Calculations on a Ga dangling bond (backed by two Sb and one O) near the interface of Al2O3 on Ga-terminated GaSb(001) (0.2 Å into the GaSb from interface 1, the upper cation-terminated (001) face of GaSb against Al2O3, total charge 0, reaction: Ga• + HF → Ga-F + H) with RPBE (remark: one path at one site in one model; the released atom ends up bonded, not free; an end point may not be fully relaxed; the path dips below its end; the products have a lower arrangement; not checked against measurements) yield an energy of the final state relative to the neutral dangling bond alone and HF in the gas of 0.62 eV.

With LC-ωPBE, we obtain for a threefold-coordinated Ge atom bonded to three Si atoms near the interface of strain-relaxed Si0.75Ge0.25(001) with SiO2 (0.5 Å into the Si0.75Ge0.25 from interface 2, total charge 0, reaction: Ge• + HF → Ge-F + H) (remark: one path at one site in one model; the released atom ends up bonded, not free; the products have a lower arrangement; not checked against measurements) an energy of the final state relative to the neutral dangling bond alone and HF in the gas of -0.09 eV.